Computed values

Compound & System & Theory & Remark & O 1s core-level shift relative to the same atom in the defect-free structure [eV] \\
\hline
slab of GaN with SiO$_{2}$-covered polar faces & O atom (bonded to 1 H at 1.03 Å, 1 Si at 1.65 Å and 1 Ga at 1.94 Å; bonded to the added H; 1.8 Å into the amorphous SiO2 from the interface at the N face (000-1) of GaN) at interstitial H (charge +1; 2.4 Å into the amorphous SiO2 from the interface at the N face (000-1) of GaN) in a stack & HSE06 ΔSCF & atoms' shifts narrowly missed their lab check; one small model of the interface & 3.15 \\